Calculated properties

crystal	space group	case	functional	remark	result	measured
cubic Nb2MoPt intermetallic	Fm-3m, cubic	-	MS2	-	near-Fermi-level density of states (DOS, window half-width ≈ 0.2 eV) 1.221 states/eV per atom; ⟨vF⟩ 3.383 10⁵ m/s	-
monoclinic gold indium sulfide AuInS4	C2/m, monoclinic	-	DFT-r2SCAN	-	mean atomic volume 21.4 Å³ per atom	-
ZrNb2Al2	P4/mbm	-	DFT-PBEsol	-	near-Fermi-level density of states (DOS, window half-width ≈ 0.2 eV) 0.641 states/eV per atom; Hill shear modulus 93.89 GPa; Young's modulus (Voigt–Reuss–Hill average) 232.0 GPa; elastic constant C11 272.0 GPa; elastic constant C12 65.89 GPa; elastic constant C13 102.8 GPa	-
orthorhombic HfZr2Co6Sn3 intermetallic	Immm, orthorhombic	-	DFT-r2SCAN	-	net magnetic moment μ 0.50 μ_B/atom	-
LiCaRuGa3	R3m	-	DFT-HSE06	-	bulk modulus B 84 GPa	-
LuScS2Br2	Pmm2	-	SCAN+rVV10	-	mean atomic volume 26.5 Å³ per atom	-
tetragonal ordered Hf0.5Ti0.5Li	P4mm, tetragonal	-	PBEsol+SOC	-	near-Fermi-level density of states (DOS, window half-width ≈ 0.2 eV) 0.738 states/eV per atom; ⟨vF⟩ 2.738 10⁵ m/s	-
orthorhombic dicopper tin trisulfide (Cu2SnS3)	Imm2, orthorhombic	+2% biaxial strain parallel to (001)	DFT-r2SCAN	-	lattice parameter a 3.954 Å; length of lattice vector b 11.72 Å; c 5.245 Å; theoretical density 4.673 g/cm3; mean nearest-neighbor separation 2.329 Å; d_min(S–first shell) 2.299 Å	unstrained Cu2SnS3 (ZnS type, F-43m): density 4.74 g/cm³ (X-ray)
Ti2Fe3P2	R3m	-	RPA@r2SCAN	-	formation energy from the elements -0.61 eV/atom	-
monoclinic potassium copper hydride KCuH2	C2/m, monoclinic	+2% uniaxial deformation along [001]	DFT-PBEsol	-	lattice parameter a 11.09 Å; length of lattice vector b 4.615 Å; c 5.719 Å; theoretical density 2.767 g/cm3; mean nearest-neighbor separation 1.995 Å; d_min(H–first shell) 1.697 Å	-
trigonal strontium calcium arsenide SrCa2As2	P-3m1, trigonal	-	DFT-HSE06	-	calculated Eg 2.20 eV	-
BiSBr	P21/m	-	HSE06+D3	-	theoretical density 5.559 g/cm3; mean nearest-neighbor separation 2.774 Å; lattice parameter a 6.969 Å; length of lattice vector b 4.082 Å; c 7.269 Å; interaxial angle β in the conventional cell 112.0 deg	BiSBr (Pnma): density 6.83 g/cm³ (298 K, X-ray)
Cs2NaAt3	P-3m1	-	DFT-r2SCAN	-	mean atomic volume 53.1 Å³ per atom	-
tetragonal potassium cadmium aluminum selenide KCd2AlSe4	I-4, tetragonal	at p = 2 GPa	DFT-PBEsol	-	minimum optical phonon frequency ω_min at the Γ point (imaginary modes negative) 15.56 cm-1	-
Mg2Zn4SSe2Te3	Pm	-	DFT-PBEsol	doubtful	average high-frequency dielectric constant 7.119; isotropically averaged refractive index n(λ → ∞) 2.668	-
monoclinic CdHgTeSe	Cm, monoclinic	constrained to the MgHgTeSe lattice	DFT-r2SCAN	-	minimum optical phonon frequency ω_min at the Γ point (imaginary modes negative) 15.03 cm-1	-